[r2SCAN+rVV10] amorphous HfO2 surface with an F coverage of 6.7 nm⁻², top Hf atom (originally bonded to 5 F and 1 O) carrying 3 Me2amd (the surface has 3 F fewer; Me2amd = N,N'-dimethylacetamidinate), 1.19 nm² cell (remark: a state may be metastable; crowded by its periodic images; one patch of a glass that a learned potential made; the surface is metastable, as it has a lower form): Bader charge on Hf = 2.67 e, Q_Bader(ligands, total) = -1.84 e, outward atomic displacement of Hf = 0.17 Å, shortest Hf–surface bond length = 1.95 Å, number of unbroken bonds between the Hf atom and the surface = 3
[r2SCAN+rVV10] m-HfO2(-111) fluorinated to 18.3 F per nm², top Hf atom (originally bonded to already come out onto the surface, 6.3 Å from its site, and has 6 F) carrying 1 Cl (the surface has 1 F fewer), in a rebuilt form of the surface, 1.31 nm² cell (remark: the surface has many rebuilt forms, and lower ones may exist; the surface is metastable, as it has a lower form): Bader charge on Hf = 2.77 e, outward atomic displacement of Hf = 0.00 Å, shortest Hf–surface bond length = 2.18 Å, number of unbroken bonds between the Hf atom and the surface = 3
[r2SCAN+rVV10] (100)-oriented HfF4 surface, top Hf atom (originally bonded to 6 F) carrying 1 Me2amd (the surface has 1 F fewer; Me2amd = N,N'-dimethylacetamidinate), 1.52 nm² cell: Bader charge on Hf = 2.83 e, Q_Bader(ligands, total) = -0.43 e, outward atomic displacement of Hf = 0.10 Å, shortest Hf–surface bond length = 2.06 Å, number of unbroken bonds between the Hf atom and the surface = 5